First-principles data

## AcThBiTe (P4/mmm)
PBEsol results
theoretical density: 9.61 g cm⁻³
total density of states (TDOS) at E$_{F}$: 0.77 per eV per atom

## Cs$_{3}$RhClF$_{5}$ (P2$_{1}$/m)
r2SCAN+rVV10 results
theoretical density: 4.65 g cm⁻³
energy above the lowest-energy combination of other phases: 4 meV/atom
atomisation energy per atom: 3.90 eV/atom

## ScTiAl$_{6}$ (P4/mmm)
PBEsol results
theoretical density: 3.29 g cm⁻³
total density of states (TDOS) at E$_{F}$: 0.36 per eV per atom

## Ca2ScAsO6 (I4/m)
r2SCAN results
theoretical density: 4.38 g cm⁻³
atomisation energy per atom: 5.67 eV/atom